Within PBE+D3(BJ), a 2D form of HfVSe4 (space group C2/m, #12) (1 layer) is found to have a formation energy from the elements of -0.84 eV/atom.
Within PBEsol, a neutral S vacancy (site 1 of 2) in In3GaS6 (space group R3) (30-atom cell) is found to have an average outward displacement of the defect's nearest neighbors of -0.132 Å and a maximum host-atom displacement Δr_max of 0.797 Å.